DFT results

When the etch step (*O)Si(OH)3 + HF(g) → *OH + SiF(OH)3(g) (HF breaking the last Si-O back bond; once the site has reacted with 1 H2O) on hydroxylated α-quartz SiO₂(0001) (9.7 geminal silanols/nm²) (1.44 nm² cell) is calculated with transition-state theory on HSE06-D3(BJ)//r2SCAN+rVV10 (remark: r2SCAN+rVV10 missed its lab check on barriers), the log10(r/s⁻¹) for barrier crossing per vacant site from the gas at 1 Torr and 25 °C is -14.1, the log10(r/s⁻¹) for barrier crossing per vacant site from the gas at 1 Torr and 250 °C is -7.1, the log10(r/s⁻¹) for barrier crossing per vacant site from the gas at 1 Torr and 600 °C is -3.4, the log10 k (k in s⁻¹, reaction from the adsorbed state, 25 °C) is -8.4 and the log10 k (k in s⁻¹, reaction from the adsorbed state, 250 °C) is 0.2.
When the etch step (*Si)SiCl3 + HCl(g) → *SiH + SiCl4(g) (HCl breaking the last Si-Si back bond; once the site has reacted with 2 HCl) on Si0.5Ge0.5(100)-(2×1), with one Cl on each dimer atom (1.22 nm² cell) is calculated with transition-state theory on r2SCAN+rVV10 (remark: this method missed its lab check on barriers; a higher saddle may lie on the way; a lower path may exist; includes the strain of a crowded layer; one random arrangement of the alloy), the log10(rate/s⁻¹) per free site, from the gas at 1 Torr and 25 °C is -25.9, the log10(rate/s⁻¹) per free site, from the gas at 1 Torr and 250 °C is -13.6, the log10(rate/s⁻¹) per free site, from the gas at 1 Torr and 600 °C is -6.8, the log10 of the surface reaction rate constant in s⁻¹ at 25 °C, from the adsorbed state is -19.7 and the log10 of the surface reaction rate constant in s⁻¹ at 250 °C, from the adsorbed state is -6.4.
We ran transition-state theory on RPBE//r2SCAN+rVV10 on the etch step (*Si)2(*SiH)Si(OH) + HF(g) → (*Si)2SiF(OH) + *SiH2 (HF breaking the Si-Si dimer bond) on Si(100)-(2×1) surface with every surface dimer terminated by one H per atom (1.18 nm² cell) (remark: r2SCAN+rVV10 missed its lab check on barriers) and found that its log10(rate/s⁻¹) per free site, from the gas at 1 Torr and 25 °C is -19.4, its log10(rate/s⁻¹) per free site, from the gas at 1 Torr and 250 °C is -9.8, its log10(rate/s⁻¹) per free site, from the gas at 1 Torr and 600 °C is -4.6 and its log10 of the surface reaction rate constant in s⁻¹ at 25 °C, from the adsorbed state is -11.9.
When the reaction GeH4(g) → GeH3* + H* (dissociative adsorption) at the two atoms of one dimer (bare Ge and bare Ge) on chlorine-passivated (2×1) reconstruction of the germanium (001) surface, outside the reaction site (2.56 nm² cell) is calculated with transition-state theory on HSE06-D3(BJ)//r2SCAN+rVV10 with a ωB97M-V cluster correction (remark: r2SCAN+rVV10 missed its lab check on barriers), the log10(rate/s⁻¹) per free site from the gas at 1 Torr, 300 °C is -0.9, the log10(rate/s⁻¹) per free site from the gas at 1 Torr, 400 °C is -0.2, the log10(rate/s⁻¹) per free site from the gas at 1 Torr, 500 °C is 0.3, the log10 of the surface reaction rate constant in s⁻¹, starting from the adsorbed state, at 300 °C is 3.2, the log10 of the surface reaction rate constant in s⁻¹, starting from the adsorbed state, at 400 °C is 4.6 and the log10 of the surface reaction rate constant in s⁻¹, starting from the adsorbed state, at 500 °C is 5.7.
We ran transition-state theory on HSE06-D3(BJ)//r2SCAN+rVV10 with a CCSD(T) cluster correction on the etch step (*Si)3CH + H2O(g) → (*Si)3C(OH) + H2(g) (H2O replacing H) on 4H-SiC(000-1) with a single hydrogen atom chemisorbed on each first-layer C atom (0.98 nm² cell) (remark: r2SCAN+rVV10 missed its lab check on barriers; a lower path may exist; on the hexagonally stacked one of this polytype's two terraces) and found that its log10(r/s⁻¹) for barrier crossing per vacant site from the gas at 1 Torr and 25 °C is -74.8, its log10(r/s⁻¹) for barrier crossing per vacant site from the gas at 1 Torr and 250 °C is -41.5, its log10(r/s⁻¹) for barrier crossing per vacant site from the gas at 1 Torr and 600 °C is -23.5 and its log10 k (k in s⁻¹, reaction from the adsorbed state, 25 °C) is -68.6.